{"compound": "As2Mg", "space_group": "No. 98", "method": "r2SCAN+rVV10", "shear modulus [GPa]": 20, "Young's modulus [GPa]": 52}
{"compound": "CoSbSe", "space_group": "No. 61", "method": "r2SCAN meta-GGA", "shear modulus [GPa]": 81, "Young's modulus [GPa]": 196}
{"compound": "ScTiH4", "space_group": "P4/mmm", "method": "r2SCAN+rVV10", "shear modulus [GPa]": 80, "Young's modulus [GPa]": 194}
{"compound": "Se2Sn3Te", "space_group": "No. 62", "method": "r2SCAN+rVV10", "shear modulus [GPa]": 17, "Young's modulus [GPa]": 42}
{"compound": "Cu3TeSe2", "space_group": "Imm2", "method": "DFT (PBEsol)", "shear modulus [GPa]": 18, "Young's modulus [GPa]": 50}
{"compound": "DyNi3OP3Th", "space_group": "No. 129", "method": "r2SCAN meta-GGA", "shear modulus [GPa]": 88, "Young's modulus [GPa]": 225}
{"compound": "BCoTi", "space_group": "No. 63", "method": "DFT (PBEsol)", "shear modulus [GPa]": 141.4, "Young's modulus [GPa]": 349}
{"compound": "BiInS2", "space_group": "No. 194", "method": "r2SCAN+rVV10", "shear modulus [GPa]": 20, "Young's modulus [GPa]": 54}
{"compound": "AsCd2Sb", "space_group": "No. 29", "method": "r2SCAN+rVV10", "shear modulus [GPa]": 23, "Young's modulus [GPa]": 62}
{"compound": "Re2TaV", "space_group": "No. 225", "method": "r2SCAN meta-GGA", "shear modulus [GPa]": 148, "Young's modulus [GPa]": 381}
{"compound": "Os2P2Th", "space_group": "No. 154", "method": "r2SCAN meta-GGA", "shear modulus [GPa]": 72, "Young's modulus [GPa]": 193}
{"compound": "Pt4TiZr3", "space_group": "No. 1", "method": "DFT (PBEsol)", "shear modulus [GPa]": 53, "Young's modulus [GPa]": 145}
{"compound": "thortveitite-type scandium digermanate", "method": "r2SCAN meta-GGA", "shear modulus [GPa]": 61, "Young's modulus [GPa]": 161}
{"compound": "BaRbSb", "space_group": "No. 194", "method": "r2SCAN meta-GGA", "shear modulus [GPa]": 15, "Young's modulus [GPa]": 37}
{"compound": "monoclinic cobalt monogermanide", "method": "DFT (PBEsol)", "shear modulus [GPa]": 93, "Young's modulus [GPa]": 237}
{"compound": "Al5CuTi2", "space_group": "No. 123", "method": "DFT (PBEsol)", "shear modulus [GPa]": 86, "Young's modulus [GPa]": 209}
{"compound": "caesium auride", "space_group": "No. 225", "method": "r2SCAN+rVV10", "shear modulus [GPa]": 4, "Young's modulus [GPa]": 11}
{"compound": "Fe8MnSb8Ta6Ti", "space_group": "No. 216", "method": "r2SCAN meta-GGA", "shear modulus [GPa]": 82, "Young's modulus [GPa]": 211}
{"compound": "S4TaTi", "space_group": "No. 10", "method": "r2SCAN+rVV10", "shear modulus [GPa]": 33, "Young's modulus [GPa]": 81}
{"compound": "monazite-type calcium sulphate", "space_group": "No. 14", "method": "r2SCAN meta-GGA", "shear modulus [GPa]": 28, "Young's modulus [GPa]": 73, "measured": "CaSO4 (anhydrite, Cmcm): shear modulus = 34 GPa, Young's modulus = 87 GPa"}
{"compound": "Ir2Sn2Zn", "space_group": "No. 59", "method": "DFT (PBEsol)", "shear modulus [GPa]": 50, "Young's modulus [GPa]": 135}
{"compound": "Bi2S5SnSr", "space_group": "No. 156", "method": "r2SCAN meta-GGA", "shear modulus [GPa]": 17, "Young's modulus [GPa]": 43}
{"compound": "MoNi3O6", "space_group": "No. 146", "method": "r2SCAN+U", "shear modulus [GPa]": 73, "Young's modulus [GPa]": 191}
{"compound": "Pd6BH3", "space_group": "P31m", "method": "r2SCAN meta-GGA", "shear modulus [GPa]": 31, "Young's modulus [GPa]": 86}